Computed values

a-InGaZnO₄ (low density, 4.75 g/cc), Zn atom (bonded to 4 O; 3.29 Å from the defect) at an O vacancy holding two H (charge 0; as two H on metals; the missing O was bonded to 2 In, 1 Ga and 1 Zn; nearest metals Zn at 2.0 Å, Ga at 2.4 Å, In at 2.5 Å, In at 2.5 Å and Ga at 3.3 Å) by LAK on r2SCAN geometries (remark: such values missed their lab check; a learned potential made the glass) -> electric quadrupole interaction constant C_Q(⁶⁷Zn) 32.4 MHz
a-In–Ga–Zn–O with cation ratio In:Ga:Zn = 2:1:2, Zn atom (bonded to 4 O; 3.40 Å from the defect) at an O vacancy holding one H (charge +1; as H on metal; the missing O was bonded to 3 In and 1 Zn; nearest metals Zn at 1.8 Å, In at 2.2 Å, In at 2.4 Å, In at 2.6 Å and In at 3.2 Å) by r2SCAN (remark: such values missed their lab check; a learned potential made the glass) -> electric quadrupole interaction constant C_Q(⁶⁷Zn) 37.9 MHz, electric field gradient asymmetry parameter 0.36
amorphous oxide of In and Zn in the atomic ratio 1:3, Zn atom (bonded to 5 O; 3.79 Å from the defect) at an O vacancy (charge 0; the missing O was bonded to 1 In and 3 Zn; nearest metals Zn at 1.7 Å, In at 1.9 Å, Zn at 1.9 Å, Zn at 2.2 Å and Zn at 3.0 Å) by r2SCAN (remark: such values missed their lab check; a learned potential made the glass; it may ionize in a larger cell) -> electric quadrupole interaction constant C_Q(⁶⁷Zn) 15.2 MHz, electric field gradient asymmetry parameter 0.28
amorphous In-Ga-Zn oxide (In:Ga:Zn = 1:1:4), Zn atom (bonded to 3 O; to 4 O without the defect; 1.48 Å from the defect) at an O vacancy (charge 0; the missing O was bonded to 4 Zn; nearest metals Zn at 1.5 Å, Zn at 1.8 Å, Zn at 1.9 Å, Zn at 3.2 Å and Zn at 3.3 Å) by r2SCAN (remark: such values missed their lab check; a learned potential made the glass) -> electric quadrupole interaction constant C_Q(⁶⁷Zn) 11.4 MHz, electric field gradient asymmetry parameter 0.67